Relaxed structures from a DFT study of Cu on In's site at the P core of the 30° Shockley partial in InP (F-43m)

They can include metastable forms and reference structures, such as a clean host or a free molecule. Learned potentials proposed many of the starting structures, and made any amorphous part.

The defect in the dipole's cell (CuIn287P288, net moment 2 μB), relaxed in r2SCAN:
576
Lattice="22.3452 -20.4671 0.9988 21.172 20.4671 -0.9253 0 0 16.707" pbc="T T T"
P 13.006 9.769 -0.409
P 27.513 9.782 -0.254
In 15.43 10.618 -0.282
In 29.906 10.654 -0.339
P 15.466 13.187 -0.257
P 17.882 6.369 -0.233
P 25.139 6.375 -0.193
In 20.298 7.216 -0.194
In 27.541 7.228 -0.249
P 20.282 9.774 -0.209
In 22.695 10.626 -0.203
P 22.704 13.184 -0.164
In 17.891 14.036 -0.178
In 25.112 14.041 -0.198
In 25.206 3.82 -0.129
P 17.966 16.598 -0.086
P 25.143 16.595 -0.114
In 20.393 17.468 -0.061
In 22.929 0.412 0.028
In 27.99 -2.988 0.244
In 13.548 -2.991 0.297
P 30.529 -7.239 0.394
P 32.977 -3.753 0.38
In 11.174 -6.541 0.481
In 32.949 -6.34 0.487
P 11.23 -4.034 0.486
P 8.739 -7.276 0.624
In 6.364 -2.994 0.74
In 35.418 -2.935 0.843
P 6.42 -0.436 0.862
In 4.085 0.466 0.987
P 42.948 -0.438 1.09
In 40.552 0.426 1.151
P 4.412 3.003 1.245
P 35.61 -0.395 1.259
In 6.869 3.829 1.302
P 6.924 6.387 1.42
In 35.924 3.898 1.516
P 9.981 -0.625 1.623
P 35.969 6.445 1.557
In 9.374 7.173 1.6
P 11.889 2.907 1.706
P 33.522 3.126 1.692
In 31.143 7.293 1.707
P 31.13 9.836 1.732
In 11.796 10.654 1.66
In 14.293 3.807 1.827
P 14.241 6.371 1.756
P 28.761 6.389 1.831
In 16.661 7.218 1.844
P 16.653 9.781 1.818
In 26.309 10.631 1.842
P 19.168 2.971 1.946
In 28.816 3.831 1.901
P 21.518 6.371 1.902
In 23.927 7.221 1.896
P 23.902 9.778 1.883
In 19.072 10.628 1.877
P 19.094 13.189 1.914
P 26.308 13.185 1.877
In 21.51 14.045 1.932
P 31.266 -0.458 1.997
P 26.423 2.968 1.962
In 21.579 3.815 1.968
P 21.573 16.604 2.024
In 23.988 17.471 1.998
P 16.896 -0.43 2.149
P 24.171 -0.444 2.114
In 12.275 0.387 2.077
In 19.303 0.42 2.117
In 26.567 0.414 2.084
In 21.938 -16.62 2.245
P 19.525 -17.482 2.291
P 22.005 -14.062 2.334
In 24.424 -13.213 2.34
In 21.992 -6.391 2.341
P 21.925 -3.837 2.265
In 17.09 -2.977 2.299
In 24.336 -2.995 2.273
In 33.508 0.66 2.328
In 17.202 -13.183 2.397
P 24.444 -10.653 2.372
P 17.2 -10.632 2.428
In 19.61 -9.789 2.376
In 26.867 -9.813 2.417
P 26.855 -7.252 2.387
P 19.581 -7.236 2.36
In 14.747 -6.39 2.448
P 14.7 -3.84 2.41
P 29.231 -3.846 2.362
In 31.648 -2.963 2.402
In 29.277 -6.407 2.462
In 9.974 -3.085 2.468
P 31.731 -10.708 2.556
In 12.372 -9.803 2.566
P 12.352 -7.257 2.607
P 34.165 -7.231 2.601
In 7.537 -6.426 2.721
In 36.598 -6.409 2.82
P 7.569 -3.879 2.781
In 7.847 0.43 2.802
P 36.66 -3.845 2.91
In 39.109 -3.012 3.01
P 2.982 -0.436 3.093
P 39.367 -0.461 3.228
In 0.591 0.434 3.15
In 36.982 0.38 3.33
P 8.137 2.932 3.379
P 37.098 2.962 3.563
In 10.604 3.708 3.735
P 10.587 6.297 3.724
In 34.773 7.282 3.662
In 32.375 3.991 3.81
P 32.346 6.517 3.797
In 13.002 7.2 3.827
P 13.007 9.779 3.77
In 29.926 10.662 3.835
P 17.884 6.372 3.947
In 27.552 7.239 3.922
P 27.525 9.793 3.921
In 15.431 10.628 3.896
P 15.458 13.196 3.921
P 15.521 2.967 3.962
P 30.036 2.967 3.971
In 17.943 3.812 4.023
In 25.21 3.821 4.043
P 25.149 6.377 3.981
In 20.301 7.22 3.985
P 20.286 9.779 3.967
In 22.699 10.634 3.974
P 22.718 13.194 4.011
In 17.884 14.037 4.005
In 25.128 14.056 3.979
In 30.119 0.389 4.126
P 22.809 2.969 4.064
P 17.949 16.598 4.105
P 25.197 16.617 4.061
In 20.373 17.463 4.121
P 27.734 -0.456 4.207
P 20.564 -0.435 4.196
In 15.652 0.419 4.228
In 22.962 0.417 4.191
P 23.131 -17.475 4.331
In 25.556 -16.615 4.338
In 20.712 -2.985 4.346
In 18.319 -16.621 4.39
P 25.631 -14.057 4.432
In 20.799 -13.206 4.428
P 23.206 -7.243 4.437
In 18.374 -6.388 4.45
P 18.313 -3.836 4.38
P 25.562 -3.849 4.381
In 27.979 -3.001 4.423
P 13.218 -0.429 4.357
P 18.388 -14.06 4.472
In 28.06 -13.215 4.499
P 28.092 -10.65 4.516
P 20.812 -10.647 4.463
In 16.001 -9.787 4.528
In 23.228 -9.801 4.457
P 15.97 -7.238 4.522
In 25.626 -6.406 4.464
P 32.99 -3.737 4.546
In 13.478 -2.973 4.481
P 13.6 -10.646 4.621
In 30.525 -9.814 4.624
P 30.535 -7.235 4.567
In 11.115 -6.343 4.673
In 32.953 -6.327 4.659
P 11.057 -3.756 4.69
P 8.736 -7.254 4.8
In 6.445 -2.993 4.909
In 35.458 -2.979 5.01
P 6.747 -0.434 5
In 4.303 0.427 5.134
In 33.593 0.654 5.138
P 42.888 -0.444 5.285
In 40.501 0.429 5.359
P 4.448 2.983 5.41
P 35.838 -0.473 5.463
In 6.892 3.813 5.463
P 6.935 6.377 5.584
In 35.955 3.908 5.666
P 35.979 6.453 5.737
In 9.371 7.193 5.783
In 11.797 10.663 5.837
P 11.841 2.885 5.929
P 33.571 3.104 5.866
P 14.229 6.356 5.942
In 31.139 7.3 5.905
P 31.129 9.841 5.916
In 14.273 3.788 6.028
In 28.812 3.834 6.036
P 28.758 6.392 6.006
In 16.654 7.211 6.023
P 16.65 9.775 5.993
In 26.309 10.627 6.017
P 19.186 2.975 6.125
P 26.42 2.969 6.138
In 21.594 3.821 6.144
P 21.524 6.376 6.077
In 23.933 7.223 6.067
P 23.903 9.778 6.059
In 19.07 10.623 6.053
P 19.098 13.184 6.087
P 26.302 13.179 6.059
In 21.513 14.044 6.105
P 31.479 -0.384 6.203
P 21.579 16.603 6.19
In 23.992 17.479 6.158
P 16.962 -0.434 6.279
P 24.154 -0.443 6.306
In 19.355 0.424 6.267
In 26.547 0.415 6.285
In 21.928 -16.615 6.424
P 21.923 -3.835 6.45
P 19.514 -17.479 6.467
P 22.002 -14.057 6.51
In 24.419 -13.201 6.517
P 24.448 -10.642 6.547
P 19.579 -7.231 6.544
In 21.991 -6.39 6.522
P 14.705 -3.846 6.547
P 29.26 -3.823 6.532
In 17.098 -2.984 6.457
In 24.334 -2.994 6.454
In 17.21 -13.176 6.573
P 17.201 -10.624 6.615
In 19.612 -9.785 6.557
In 26.872 -9.801 6.596
P 26.867 -7.239 6.562
In 14.756 -6.397 6.611
In 29.293 -6.391 6.635
In 31.679 -2.916 6.569
In 12.121 0.404 6.579
P 31.731 -10.694 6.735
In 12.374 -9.811 6.702
P 12.358 -7.266 6.701
P 34.163 -7.224 6.776
In 7.532 -6.442 6.909
In 9.936 -3.089 6.926
In 36.599 -6.413 7.01
P 7.535 -3.897 7.003
P 36.654 -3.85 7.114
In 39.095 -2.998 7.2
P 3.011 -0.426 7.19
In 7.694 0.446 7.239
In 0.617 0.436 7.274
P 39.32 -0.443 7.453
In 36.938 0.465 7.566
P 8.095 2.967 7.581
P 37.105 3.015 7.749
P 9.947 -0.62 7.763
In 34.764 7.3 7.835
P 10.576 6.315 7.906
P 13.007 9.783 7.946
In 10.572 3.731 7.959
In 32.365 3.91 7.951
P 32.359 6.46 7.97
In 12.997 7.206 8.011
In 29.908 10.652 8.014
P 15.552 2.974 8.141
P 30.005 3.005 8.143
P 17.892 6.387 8.124
In 27.543 7.227 8.099
P 20.285 9.782 8.145
P 27.514 9.78 8.099
In 15.435 10.622 8.076
P 15.47 13.188 8.099
In 30.199 0.462 8.239
P 22.806 2.968 8.245
In 17.96 3.832 8.197
In 25.208 3.822 8.219
P 25.14 6.376 8.16
In 20.308 7.225 8.161
In 22.698 10.63 8.151
P 22.703 13.186 8.19
In 17.895 14.037 8.179
In 25.11 14.04 8.158
P 25.138 16.594 8.241
P 17.972 16.598 8.271
In 20.399 17.468 8.296
P 20.532 -0.429 8.394
P 27.809 -0.436 8.365
In 15.854 0.438 8.392
In 22.934 0.415 8.378
P 23.141 -17.474 8.496
In 25.567 -16.616 8.497
In 20.697 -2.981 8.526
P 13.514 -0.464 8.539
In 18.341 -16.611 8.574
P 18.396 -14.053 8.649
P 25.634 -14.058 8.598
In 20.807 -13.2 8.607
P 20.821 -10.643 8.639
In 23.235 -9.795 8.635
P 23.217 -7.238 8.612
In 18.36 -6.381 8.631
In 25.635 -6.395 8.638
P 18.292 -3.827 8.563
P 25.579 -3.837 8.555
In 27.998 -2.988 8.59
In 28.066 -13.227 8.668
P 28.093 -10.659 8.691
In 15.984 -9.773 8.708
P 15.948 -7.217 8.713
P 30.53 -7.236 8.746
P 32.972 -3.748 8.726
In 13.555 -3.017 8.667
P 13.574 -10.615 8.802
In 30.522 -9.815 8.806
In 11.18 -6.553 8.843
In 32.95 -6.338 8.839
P 11.232 -4.041 8.858
P 8.74 -7.277 8.978
In 6.358 -3.001 9.099
In 35.416 -2.966 9.19
P 6.405 -0.44 9.236
In 4.072 0.468 9.35
P 42.968 -0.44 9.453
In 40.577 0.427 9.514
P 35.657 -0.417 9.615
P 4.411 3.004 9.597
In 6.87 3.827 9.665
P 6.923 6.386 9.774
In 35.961 3.915 9.86
P 35.974 6.456 9.907
P 9.999 -0.625 10.008
In 9.367 7.185 9.978
In 11.796 10.654 10.019
P 11.885 2.911 10.087
P 33.544 3.156 10.069
P 14.241 6.375 10.116
In 31.141 7.303 10.057
P 31.132 9.845 10.089
In 14.291 3.812 10.201
In 28.807 3.843 10.24
P 28.759 6.398 10.185
In 16.661 7.22 10.203
In 23.929 7.226 10.248
P 16.654 9.782 10.175
P 23.904 9.782 10.237
In 19.073 10.628 10.233
In 26.311 10.634 10.194
P 26.311 13.188 10.231
P 19.177 2.977 10.308
P 26.42 2.972 10.314
In 21.586 3.822 10.323
P 21.521 6.377 10.258
P 19.097 13.189 10.27
In 21.513 14.044 10.289
P 31.305 -0.451 10.404
In 26.57 0.419 10.43
P 21.576 16.603 10.382
In 23.991 17.472 10.358
P 16.94 -0.421 10.545
P 24.175 -0.441 10.465
In 19.335 0.427 10.49
In 33.545 0.676 10.504
P 19.535 -17.48 10.644
In 21.946 -16.617 10.599
P 21.93 -3.835 10.617
In 24.34 -2.992 10.625
In 12.276 0.408 10.605
P 22.009 -14.059 10.687
In 17.21 -13.178 10.747
In 24.427 -13.21 10.694
P 24.447 -10.649 10.725
In 19.614 -9.786 10.728
P 19.585 -7.233 10.712
P 26.859 -7.246 10.74
In 21.995 -6.389 10.693
P 29.239 -3.837 10.715
In 17.095 -2.97 10.656
P 17.203 -10.628 10.779
In 26.87 -9.808 10.771
In 14.746 -6.365 10.817
In 29.283 -6.403 10.815
P 14.695 -3.807 10.8
In 9.976 -3.086 10.846
In 31.665 -2.981 10.767
P 31.729 -10.699 10.916
In 12.376 -9.798 10.923
P 12.357 -7.252 10.971
P 34.165 -7.231 10.954
In 7.54 -6.425 11.076
P 7.569 -3.878 11.137
In 36.601 -6.417 11.177
In 7.842 0.432 11.17
P 36.663 -3.85 11.263
In 39.113 -3.018 11.364
P 2.985 -0.437 11.461
In 0.598 0.435 11.515
P 39.37 -0.463 11.584
In 37.003 0.41 11.674
P 8.147 2.933 11.729
P 37.114 2.979 11.916
In 34.776 7.284 12.015
P 10.584 6.281 12.083
P 32.344 6.526 12.15
P 13.006 9.77 12.126
In 10.628 3.68 12.167
In 32.342 4.007 12.16
In 12.993 7.188 12.193
In 29.927 10.678 12.189
P 15.516 2.961 12.322
P 30.013 2.987 12.325
P 17.881 6.369 12.303
P 25.149 6.384 12.334
In 20.298 7.219 12.341
In 27.549 7.25 12.275
P 20.286 9.778 12.322
P 27.527 9.804 12.275
In 15.428 10.622 12.255
In 22.699 10.634 12.33
P 15.458 13.191 12.28
In 25.133 14.058 12.335
P 22.809 2.972 12.418
In 17.932 3.809 12.381
In 25.206 3.829 12.394
P 22.722 13.194 12.367
In 17.884 14.033 12.361
P 25.207 16.618 12.418
In 22.968 0.42 12.544
In 30.093 0.422 12.488
P 17.949 16.595 12.46
In 20.373 17.461 12.477
P 27.728 -0.455 12.558
P 20.58 -0.436 12.562
In 15.612 0.408 12.592
P 23.133 -17.474 12.687
In 18.343 -16.614 12.744
In 25.557 -16.614 12.693
P 18.318 -3.838 12.734
P 25.565 -3.846 12.734
In 20.715 -2.987 12.7
P 18.392 -14.055 12.824
P 25.63 -14.056 12.786
In 20.804 -13.202 12.781
P 20.814 -10.644 12.816
In 23.23 -9.798 12.81
P 23.209 -7.241 12.79
In 18.377 -6.388 12.803
In 25.628 -6.404 12.817
In 27.983 -3.002 12.778
In 28.059 -13.216 12.856
P 28.091 -10.651 12.871
In 16.002 -9.786 12.879
P 15.975 -7.239 12.874
P 30.531 -7.234 12.924
P 32.986 -3.755 12.91
In 13.476 -2.872 12.874
P 13.169 -0.324 12.917
P 13.601 -10.645 12.976
In 30.521 -9.813 12.984
In 11.123 -6.32 13.034
In 32.953 -6.346 13.017
P 11.075 -3.735 13.055
P 8.743 -7.238 13.156
In 6.455 -2.987 13.273
In 35.446 -3.001 13.355
P 6.76 -0.432 13.366
In 4.316 0.427 13.497
P 42.883 -0.445 13.642
In 40.499 0.432 13.717
In 33.549 0.67 13.663
P 35.79 -0.466 13.764
P 4.447 2.983 13.763
In 6.893 3.804 13.814
P 6.936 6.372 13.936
In 35.969 3.913 14.02
P 35.976 6.454 14.092
In 9.375 7.185 14.14
P 33.561 3.134 14.205
In 11.796 10.655 14.193
P 11.796 2.633 14.261
P 14.204 6.291 14.293
In 31.133 7.31 14.258
P 16.639 9.75 14.348
P 31.128 9.849 14.268
In 14.167 3.691 14.372
In 28.792 3.849 14.4
P 21.525 6.376 14.432
P 28.752 6.402 14.358
In 16.624 7.176 14.377
In 23.933 7.227 14.423
P 23.909 9.784 14.413
In 19.06 10.61 14.407
In 26.316 10.64 14.372
P 19.094 13.174 14.442
P 26.32 13.195 14.414
P 19.183 2.972 14.478
P 26.408 2.971 14.489
In 21.59 3.82 14.498
In 21.51 14.038 14.459
P 21.58 16.599 14.544
In 23.994 17.477 14.512
P 16.964 -0.439 14.625
P 31.428 -0.408 14.551
In 19.348 0.422 14.623
In 26.528 0.417 14.635
P 24.144 -0.446 14.659
P 19.517 -17.478 14.826
In 21.932 -16.613 14.781
P 21.923 -3.839 14.804
In 17.093 -2.984 14.808
In 24.333 -2.997 14.808
P 22.001 -14.056 14.865
In 17.211 -13.179 14.926
In 24.419 -13.201 14.872
P 24.446 -10.642 14.902
In 19.612 -9.787 14.91
P 19.58 -7.234 14.898
P 26.864 -7.24 14.917
In 21.991 -6.393 14.875
P 14.706 -3.85 14.896
P 29.255 -3.824 14.892
In 31.68 -2.948 14.94
Cu 12.101 0.378 14.934
P 17.202 -10.628 14.965
In 26.871 -9.803 14.951
In 14.757 -6.394 14.96
In 29.289 -6.393 14.994
P 31.73 -10.7 15.089
In 12.374 -9.809 15.057
P 12.361 -7.266 15.054
P 34.163 -7.231 15.134
In 7.55 -6.407 15.264
In 9.98 -2.974 15.274
In 36.595 -6.408 15.363
P 7.581 -3.857 15.361
P 36.644 -3.84 15.467
P 3.009 -0.427 15.542
In 39.089 -2.999 15.551
In 0.616 0.436 15.629
In 7.773 0.434 15.592
P 39.28 -0.44 15.79
In 36.892 0.466 15.929
P 8.088 2.968 15.933
P 10.097 -0.493 16.087
P 37.092 3.014 16.107
In 10.593 3.664 16.231
P 10.581 6.272 16.245
In 34.761 7.294 16.196
In 32.346 3.913 16.324
P 32.352 6.462 16.314
In 12.989 7.187 16.35
P 15.524 2.945 16.475
P 29.989 3.003 16.488
In 17.93 3.81 16.541
In 30.157 0.46 16.603
P 22.804 2.966 16.599
P 13.383 -0.483 16.661
P 20.529 -0.434 16.747
P 27.775 -0.441 16.706
In 15.743 0.393 16.692
P 23.141 -17.475 16.853
In 18.332 -16.612 16.929
In 25.568 -16.617 16.852
P 18.291 -3.831 16.914
P 25.573 -3.842 16.909
In 20.695 -2.985 16.878
P 18.391 -14.055 17.005
P 25.633 -14.059 16.952
In 20.802 -13.203 16.962
In 28.067 -13.23 17.018
P 28.092 -10.662 17.045
P 20.817 -10.646 16.994
In 23.232 -9.799 16.99
P 23.213 -7.241 16.967
In 18.36 -6.384 16.983
In 25.631 -6.4 16.994
In 15.985 -9.783 17.059
P 15.953 -7.231 17.055
P 13.573 -10.621 17.153
In 30.521 -9.818 17.158
